{"compound": "orthorhombic KMg₂Zn₂AsO₃", "space_group": "No. 38", "method": "PBE", "average distance d_avg from Mg to the 2 nearest atoms [Å]": 1.931}